Simulation summary

Al2Fe7 (space group #164) / PBEsol+DMFT / largest lasting moment of a d shell in the paramagnet 2.225 μB / largest instantaneous moment of a d shell 2.544 μB
GaCo3 (space group #221), -1% biaxial strain parallel to (001) / PBEsol+DMFT / largest lasting moment of a d shell in the paramagnet 0.710 μB / largest instantaneous moment of a d shell 1.553 μB / mass enhancement of the quasiparticles 2.237
Pb2TiMnLa (space group #119) / PBEsol+DMFT (remark: not the ground state) / largest lasting moment of a d shell in the paramagnet 3.380 μB / largest instantaneous moment of a d shell 3.559 μB
MoWRuO8 (space group #8), -0.75% biaxial strain parallel to (100) / PBEsol+DMFT / largest lasting moment of a d shell in the paramagnet 0.312 μB / largest instantaneous moment of a d shell 1.580 μB / mass enhancement of the quasiparticles 1.233
Mn2Au5Sb (space group #139) / PBEsol+DMFT / largest lasting moment of a d shell in the paramagnet 3.883 μB / largest instantaneous moment of a d shell 3.970 μB
VTiGe (space group #139) / PBEsol+DMFT / largest lasting moment of a d shell in the paramagnet 0.183 μB / largest instantaneous moment of a d shell 1.853 μB / mass enhancement of the quasiparticles 1.245
RuKO3 (space group #14), ε_biax = +1% in the (001) plane, all other strains zero / PBEsol+DMFT / largest lasting moment of a d shell in the paramagnet 0.684 μB / largest instantaneous moment of a d shell 1.571 μB
Ga2NbO4 (space group #74) / PBEsol+DMFT / largest lasting moment of a d shell in the paramagnet 1.181 μB / largest instantaneous moment of a d shell 1.818 μB / mass enhancement of the quasiparticles 3.516
TaRhAuZn (space group I-4m2) / PBEsol+DMFT / largest lasting moment of a d shell in the paramagnet 0.097 μB / largest instantaneous moment of a d shell 1.190 μB / mass enhancement of the quasiparticles 1.041
GaFe6Ge (space group #187) / PBEsol+DMFT / largest lasting moment of a d shell in the paramagnet 1.638 μB / largest instantaneous moment of a d shell 2.268 μB / mass enhancement of the quasiparticles 4.249
V2MoTiN4 (space group P-6m2) / PBEsol+DMFT / largest lasting moment of a d shell in the paramagnet 0.389 μB / largest instantaneous moment of a d shell 1.802 μB / mass enhancement of the quasiparticles 1.400
TiB3 (space group R-3m) / PBEsol+DMFT / largest lasting moment of a d shell in the paramagnet 0.067 μB / largest instantaneous moment of a d shell 1.549 μB / mass enhancement of the quasiparticles 1.065
Pd4Fe3 (space group #146) / PBEsol+DMFT / largest lasting moment of a d shell in the paramagnet 2.815 μB / largest instantaneous moment of a d shell 2.944 μB
MnPSiO (space group #26) / PBEsol+DMFT / largest lasting moment of a d shell in the paramagnet 3.698 μB / largest instantaneous moment of a d shell 3.788 μB
VWTe4 (space group #8) / PBEsol+DMFT / largest lasting moment of a d shell in the paramagnet 0.273 μB / largest instantaneous moment of a d shell 1.881 μB / mass enhancement of the quasiparticles 1.158
Heusler SnCuNi2, -2% biaxial strain parallel to (111) / PBEsol+DMFT / largest lasting moment of a d shell in the paramagnet 0.053 μB / largest instantaneous moment of a d shell 0.927 μB / mass enhancement of the quasiparticles 1.250
CrMo2W2N5 (space group #156), ordered P3m1 structure with 4% unlike-atom pairs / PBEsol+DMFT / largest lasting moment of a d shell in the paramagnet 1.406 μB / largest instantaneous moment of a d shell 2.389 μB / mass enhancement of the quasiparticles 1.495
Co3Fe2 (space group #166) / PBEsol+DMFT / largest lasting moment of a d shell in the paramagnet 2.292 μB / largest instantaneous moment of a d shell 2.615 μB
W2NiLa2Sr2O12 (space group #166) / PBEsol+DMFT / largest lasting moment of a d shell in the paramagnet 1.820 μB / largest instantaneous moment of a d shell 1.876 μB
MnBaS2O8 (space group #148) / PBEsol+DMFT / largest lasting moment of a d shell in the paramagnet 4.871 μB / largest instantaneous moment of a d shell 4.884 μB
WNb2HfC3 (space group #160) / PBEsol+DMFT / largest lasting moment of a d shell in the paramagnet 0.100 μB / largest instantaneous moment of a d shell 1.685 μB / mass enhancement of the quasiparticles 1.042
FeCaSrN2 (space group #12), -1.5% [100] uniaxial strain / PBEsol+DMFT / largest lasting moment of a d shell in the paramagnet 3.088 μB / largest instantaneous moment of a d shell 3.260 μB
Sn2VTiS8 (space group #10), -1% biaxial strain parallel to (001) / PBEsol+DMFT / largest lasting moment of a d shell in the paramagnet 0.893 μB / largest instantaneous moment of a d shell 1.872 μB / mass enhancement of the quasiparticles 1.732
PdNiSi2O8 (space group #44) / PBEsol+DMFT / largest lasting moment of a d shell in the paramagnet 0.044 μB / largest instantaneous moment of a d shell 1.178 μB